Q: What does PBE+D3(BJ) give for HgGeN2 (space group #187)?
A: The mass per unit volume is 7.708 g cm⁻³, the avg. NN distance rNN is 2.028 Å, the lattice parameter a is 3.513 Å, the cell length c is 6.071 Å and the average nearest-neighbor distance at the 3-coordinate Ge site is 2.028 Å.

Q: What does PBEsol give for LiGe (space group Immm)?
A: The mass per unit volume is 3.456 g cm⁻³, the avg. NN distance rNN is 2.467 Å, the lattice parameter a is 4.221 Å, the lattice constant b is 5.399 Å, the cell length c is 6.711 Å and the first-shell ⟨d⟩ at the Ge site is 2.365 Å.
When LiGe (I41/a) is measured, the density is 3.75 g/cm³.

Q: What does PBEsol give for Ta2CrN3 (space group #189)?
A: The mass per unit volume is 11.88 g cm⁻³, the avg. NN distance rNN is 1.980 Å, the lattice parameter a is 5.058 Å, the cell length c is 2.875 Å and the average nearest-neighbor distance at the 3-coordinate Cr site is 1.899 Å.

Task: estimate the PBEsol result for PdCoSi (space group Amm2).
Answer: mass per unit volume 8.523 g cm⁻³, avg. NN distance rNN 2.309 Å, lattice parameter a 3.452 Å, lattice constant b 10.93 Å, cell length c 5.993 Å and first-shell ⟨d⟩ at the Co site 2.577 Å

Q: What does PBE give for Au4Co2Pd3Sb3 (space group P3m1)?
A: The mass per unit volume is 10.93 g cm⁻³, the avg. NN distance rNN is 2.588 Å, the lattice parameter a is 4.149 Å, the cell length c is 16.21 Å and the first-shell ⟨d⟩ at the Co site is 2.487 Å.

Task: estimate the r²SCAN result for LuTaO4 (space group Cmmm).
Answer: mass per unit volume 9.028 g cm⁻³, avg. NN distance rNN 2.019 Å, lattice parameter a 6.858 Å, lattice constant b 7.042 Å, cell length c 3.198 Å and average nearest-neighbor distance at the 6-coordinate Lu site 2.203 Å
Experiment gives LuTaO4 (phase not stated) a density of 9.75 g/cm³.

Q: What does LDA give for Na2ClI (space group R-3m)?
A: The mass per unit volume is 3.408 g cm⁻³, the avg. NN distance rNN is 2.880 Å, the lattice parameter a is 4.159 Å, the cell length c is 20.33 Å and the average nearest-neighbor distance at the 6-coordinate Na site is 2.945 Å.

Task: estimate the PBEsol result for Ru2Ni6GeSi3 (space group #6).
Answer: mass per unit volume 8.568 g cm⁻³, avg. NN distance rNN 2.333 Å, lattice parameter a 5.100 Å, lattice constant b 3.716 Å, cell length c 7.274 Å and conventional unit-cell parameter β 90.79 degrees